DFT results

PET-MAD, harmonic, on a structure that the potential relaxed and DFT didn't gives Mg2HgO3 (space group R-3m) a wavenumber of the lowest-lying q = 0 optical phonon computed with an ML potential (negative for an unstable mode) of 115 cm^-1, a highest Γ-point phonon frequency without LO-TO splitting (machine-learning potential) of 715 cm^-1, a phonon ω_min over cell-doubling q (ML potential, < 0 if imaginary) of -14 cm^-1 and a maximum phonon frequency (machine-learning potential) of 793 cm^-1.